First-principles data

With ωB97M-V/SMD//B3LYP-D4, we obtain for the aqueous cleavage of the Si-N bond of SiF3-N(SiH3)2 (a cluster model of silicon nitride) by water (2 further explicit waters, in pure water, associative path) (remark: this method missed its lab check; the change with temperature is unreliable; ωB97M-V's Si-N barriers are far below those from measured etch rates) a Gibbs energy of activation at 80 °C taken as the largest increase from the reactants or any preceding minimum of 51.1 kJ mol⁻¹, a per-bond log10 TST rate (rate in s⁻¹) in water alone at T = 80 °C of 5.3, a Gibbs energy of activation at 160 °C taken as the largest increase from the reactants or any preceding minimum of 66.4 kJ mol⁻¹ and a per-bond log10 TST rate (rate in s⁻¹) in water alone at T = 160 °C of 5.0.
Calculations on the hydrolysis of the Ge-H bond of Ge(GeH3)(SiH3)2-H (SiGe cluster model) in water (adduct-free direct route in pure H₂O, 3 explicit waters in addition to the reactants) with ωB97M-V/SMD//B3LYP-D4 (remark: this method missed its lab check; the change with temperature is unreliable; ωB97M-V's barriers for Ge and SiGe are far above those from measured etch rates) yield a Gibbs energy of activation at 80 °C taken as the largest increase from the reactants or any preceding minimum of 202.0 kJ mol⁻¹, a per-bond log10 TST rate (rate in s⁻¹) in water alone at T = 80 °C of -17.0, a Gibbs energy of activation at 160 °C taken as the largest increase from the reactants or any preceding minimum of 213.8 kJ mol⁻¹ and a per-bond log10 TST rate (rate in s⁻¹) in water alone at T = 160 °C of -12.8.
With ωB97M-V/SMD//B3LYP-D4, we obtain for the aqueous cleavage of the Si-Si bond of SiHF-Si on an edge of a ten-atom silicon cage capped with H, as on a (100) face (a cluster model of silicon), by HF with H3O⁺ (associative mechanism, 3 additional explicit waters, preformed etchant complex at 1 mol/L) (remark: this method missed its lab check; the change with temperature is unreliable; B3LYP-D4 and ωB97M-V disagree, so the saddle may be misplaced) a Gibbs energy of activation at 80 °C taken as the largest increase from the reactants or any preceding minimum of 110.2 kJ mol⁻¹ and a log₁₀(k_TST/s⁻¹) per bond (80 °C, [preassociated etchant] = 1 M) of -3.4.
Calculations on the aqueous etch step in which HF2⁻ breaks the Si-O bond of the Ga-silicate cluster SiF3-OGa(OH)2(H2O) (with 3 extra explicit water molecules and 1 M etchant, via an associative route) with ωB97M-V/SMD//B3LYP-D4 (remark: this method missed its lab check; the change with temperature is unreliable; the metal has fewer neighbors than in many solids, so may react far more easily than its film; the metal may hold too few waters; forms with a further bridge, which can be much lower, were left out) yield a Gibbs energy of activation at 80 °C taken as the largest increase from the reactants or any preceding minimum of 48.5 kJ mol⁻¹ and a decadic logarithm of the Eyring–Polanyi rate per bond in s⁻¹ at 80 °C with etchant at 1 mol dm⁻³ of 5.7.
Calculations on the aqueous cleavage of the Si-Si bond of SiH(SiH3)2-SiH3 (a cluster model of silicon) by OH⁻ (3 further explicit waters, etchant at 1 mol/L, associative path) with ωB97M-V/SMD//B3LYP-D4 (remark: this method missed its lab check; the change with temperature is unreliable) yield a Gibbs energy of activation at 80 °C taken as the largest increase from the reactants or any preceding minimum of 66.7 kJ mol⁻¹ and a decadic logarithm of the Eyring–Polanyi rate per bond in s⁻¹ at 80 °C with etchant at 1 mol dm⁻³ of 3.0.
Calculations on Sn–O bond cleavage in Sn(CH3)2(OH)-OSn(OH)2CH3 (tin-oxo photoresist cluster model) by HF in aqueous solution (3 additional explicit water molecules, 1 M etchant, pathway in which the metal first binds the incoming group) with ωB97M-V/SMD//B3LYP-D4 (remark: this method missed its lab check; the change with temperature is unreliable; the metal has fewer neighbors than in many solids, so may react far more easily than its film; the metal may hold too few waters; ωB97M-V's barriers on metals are below measured ones; forms with a further bridge, which can be much lower, were left out) yield a Gibbs energy of activation at 80 °C taken as the largest increase from the reactants or any preceding minimum of 29.8 kJ mol⁻¹ and a decadic logarithm of the Eyring–Polanyi rate per bond in s⁻¹ at 80 °C with etchant at 1 mol dm⁻³ of 8.5.
With ωB97M-V/SMD//B3LYP-D4, we obtain for the cleavage of the Si-N bond in Si(NH2)(OH)2-N(SiH3)2 (Si3N4 cluster model) by aqueous HF in the presence of HCl (associative mechanism, 3 additional explicit waters, preformed etchant complex at 1 mol/L) (remark: this method missed its lab check; the change with temperature is unreliable; probably overstates the barrier, as another protonated group would leave first; ωB97M-V's Si-N barriers are far below those from measured etch rates) a Gibbs energy of activation at 80 °C taken as the largest increase from the reactants or any preceding minimum of 23.6 kJ mol⁻¹ and a log₁₀(k_TST/s⁻¹) per bond (80 °C, [preassociated etchant] = 1 M) of 9.4.
Calculations on the splitting of SiH2(OH)-GeH3 (model cluster for SiGe) at its Si–Ge bond by the OH⁻ anion together with the N(CH3)4⁺ cation in aqueous medium (associative mechanism, 3 additional explicit waters, preformed etchant complex at 1 mol/L) with ωB97M-V/SMD//B3LYP-D4 (remark: this method missed its lab check; the change with temperature is unreliable; ωB97M-V's barriers for Ge and SiGe are far above those from measured etch rates) yield a Gibbs energy of activation at 80 °C taken as the largest increase from the reactants or any preceding minimum of 51.5 kJ mol⁻¹ and a log₁₀(k_TST/s⁻¹) per bond (80 °C, [preassociated etchant] = 1 M) of 5.3.
With ωB97M-V/SMD//B3LYP-D4, we obtain for NH3-assisted hydrolysis of the Sn–O bond in the SnO2 cluster model Sn(OH)3-OSn(OH)3 in aqueous solution (3 additional explicit water molecules, 1 M etchant, hydrolysis) (remark: this method missed its lab check; the change with temperature is unreliable; the metal has fewer neighbors than in many solids, so may react far more easily than its film; the metal may hold too few waters; ωB97M-V's barriers on metals are below measured ones; forms with a further bridge, which can be much lower, were left out) a Gibbs energy of activation at 80 °C taken as the largest increase from the reactants or any preceding minimum of 47.5 kJ mol⁻¹ and a decadic logarithm of the Eyring–Polanyi rate per bond in s⁻¹ at 80 °C with etchant at 1 mol dm⁻³ of 5.8.
Calculations on H3O⁺-assisted cleavage of the Si–O bond by H3PO4 in water for the Si(OH)2F-OSi(OH)3 cluster model of SiO2 (associative mechanism, 3 additional explicit waters, preformed etchant complex at 1 mol/L) with ωB97M-V/SMD//B3LYP-D4 (remark: this method missed its lab check; the change with temperature is unreliable) yield a Gibbs energy of activation at 80 °C taken as the largest increase from the reactants or any preceding minimum of 77.3 kJ mol⁻¹, a log₁₀(k_TST/s⁻¹) per bond (80 °C, [preassociated etchant] = 1 M) of 1.4, a Gibbs energy of activation at 160 °C taken as the largest increase from the reactants or any preceding minimum of 97.3 kJ mol⁻¹ and a log₁₀(k_TST/s⁻¹) per bond (160 °C, [preassociated etchant] = 1 M) of 1.2.
Calculations on the oxidation by aqueous peracetic acid plus HF of the Si-Si back bond of SiH2-Si on an edge of an H-capped Si10 cluster ((100) model) (nonconcerted oxidation, 3 additional explicit H₂O, 1 M preformed etchant complex) with ωB97M-V/SMD//B3LYP-D4 (remark: this method missed its lab check; the change with temperature is unreliable) yield a Gibbs energy of activation at 80 °C taken as the largest increase from the reactants or any preceding minimum of 131.2 kJ mol⁻¹ and a log₁₀(k_TST/s⁻¹) per bond (80 °C, [preassociated etchant] = 1 M) of -6.5.
Calculations on H3O⁺-promoted hydrolysis of the Ge–O bond of the SiGe oxide model cluster GeF3-OSiH3 in water (with 3 extra explicit water molecules and 1 M etchant, via an associative route) with ωB97M-V/SMD//B3LYP-D4 (remark: this method missed its lab check; the change with temperature is unreliable) yield a Gibbs energy of activation at 80 °C taken as the largest increase from the reactants or any preceding minimum of 54.6 kJ mol⁻¹, a decadic logarithm of the Eyring–Polanyi rate per bond in s⁻¹ at 80 °C with etchant at 1 mol dm⁻³ of 4.8, a Gibbs energy of activation at 160 °C taken as the largest increase from the reactants or any preceding minimum of 72.5 kJ mol⁻¹ and a decadic logarithm of the Eyring–Polanyi rate per bond in s⁻¹ at 160 °C with etchant at 1 mol dm⁻³ of 4.2.
Calculations on the aqueous cleavage of the Si-Br bond of Si(SiH3)3-Br (a cluster model of silicon after a halogen's etch) by acid hydrolysis with H3O⁺ (2 further explicit waters, etchant at 1 mol/L, associative path) with ωB97M-V/SMD//B3LYP-D4 (remark: this method missed its lab check; the change with temperature is unreliable; rough, as its top isn't a saddle; probably too high, as the hydronium must stay beside the bond) yield a Gibbs energy of activation at 80 °C taken as the largest increase from the reactants or any preceding minimum of 85.2 kJ mol⁻¹, a decadic logarithm of the Eyring–Polanyi rate per bond in s⁻¹ at 80 °C with etchant at 1 mol dm⁻³ of 0.3, a Gibbs energy of activation at 160 °C taken as the largest increase from the reactants or any preceding minimum of 98.5 kJ mol⁻¹ and a decadic logarithm of the Eyring–Polanyi rate per bond in s⁻¹ at 160 °C with etchant at 1 mol dm⁻³ of 1.1.
With ωB97M-V/SMD//B3LYP-D4, we obtain for neutral Zn–S bond hydrolysis in Zn(OH)(H2O)2–SH (ZnS cluster model) in water (microsolvated by 3 additional waters, hydrolysis in pure water) (remark: this method missed its lab check; the change with temperature is unreliable; the metal has fewer neighbors than in many solids, so may react far more easily than its film; the metal may hold too few waters; ωB97M-V's barriers on metals are below measured ones) a Gibbs energy of activation at 80 °C taken as the largest increase from the reactants or any preceding minimum of 66.5 kJ mol⁻¹, a per-bond log10 TST rate (rate in s⁻¹) in water alone at T = 80 °C of 3.0, a Gibbs energy of activation at 160 °C taken as the largest increase from the reactants or any preceding minimum of 82.7 kJ mol⁻¹ and a per-bond log10 TST rate (rate in s⁻¹) in water alone at T = 160 °C of 3.0.
Calculations on the OH⁻-induced splitting of the Si–N bond of the water-solvated silicon nitride cluster Si(OH)3-NHSiH3 (no further explicit waters, etchant at 1 mol/L, associative path) with ωB97M-V/SMD//B3LYP-D4 (remark: this method missed its lab check; the change with temperature is unreliable; with so few waters the barrier may be far off; ωB97M-V's Si-N barriers are far below those from measured etch rates) yield a Gibbs energy of activation at 80 °C taken as the largest increase from the reactants or any preceding minimum of 71.7 kJ mol⁻¹ and a decadic logarithm of the Eyring–Polanyi rate per bond in s⁻¹ at 80 °C with etchant at 1 mol dm⁻³ of 2.3.
With ωB97M-V/SMD//B3LYP-D4, we obtain for the aqueous reaction between the HF2⁻ anion and Si(SiH3)3-H (a cluster analogue of silicon) that breaks the Si–H bond (no further explicit waters, etchant at 1 mol/L, associative path) (remark: this method missed its lab check; the change with temperature is unreliable; with so few waters the barrier may be far off) a Gibbs energy of activation at 80 °C taken as the largest increase from the reactants or any preceding minimum of 81.3 kJ mol⁻¹ and a decadic logarithm of the Eyring–Polanyi rate per bond in s⁻¹ at 80 °C with etchant at 1 mol dm⁻³ of 0.8.